Simulation summary

Within DFT-HSE06, a silicon dangling bond back-bonded to one silicon and two germanium atoms near the interface of HfO2/SiO2 on Si0.75Ge0.25(001) biaxially strained to match silicon (0.6 Å into the Si0.75Ge0.25 from interface 4, the lower (001) face of Si0.75Ge0.25 against SiO2, total charge 0, reaction: Si-F + H2O → Si-OH + HF) (remark: one path at one site in one model; not checked against measurements) is found to have an energy of the initial state relative to the neutral passivated site alone and H2O in the gas of 0.45 eV, an energy of the transition state relative to the neutral passivated site alone and H2O in the gas of 2.09 eV and an energy of the final state relative to the neutral passivated site alone and H2O in the gas of 0.74 eV.

Within DFT-HSE06, a Si dangling bond bonded to two O atoms and one Si atom near the interface between SiO2 and Si(110) (1.4 Å into the amorphous SiO2 from interface 1, total charge 0, reaction: Si-H + H2O → Si-OH + H2) (remark: one path at one site in one model; not checked against measurements) is found to have an energy of the initial state relative to the neutral passivated site alone and H2O in the gas of -0.23 eV and an energy of the transition state relative to the neutral passivated site alone and H2O in the gas of 1.51 eV.

a threefold-coordinated C atom (Si_3≡C•) near the interface of SiO2 on polar 4H-SiC faces (0.8 Å into the 4H-SiC from interface 2, the C face, (000-1), of 4H-SiC against SiO2, total charge 0, reaction: C-F + H2O → C-OH + HF) was studied in DFT-HSE06 (remark: one path at one site in one model; the reactants have a lower arrangement; not checked against measurements), where its energy of the initial state relative to the neutral passivated site alone and H2O in the gas equals 0.03 eV.

a Ga dangling bond (backed by three N) near the interface of SiO2 on the polar faces of GaN (0.7 Å into the GaN from interface 1, the Ga face, (0001), of GaN against SiO2, total charge 0, reaction: Ga-H + H2O → Ga-OH + H2) was studied in RPBE (remark: one path at one site in one model; an end point may not be fully relaxed; not checked against measurements), where its energy of the initial state relative to the neutral passivated site alone and H2O in the gas equals -1.01 eV.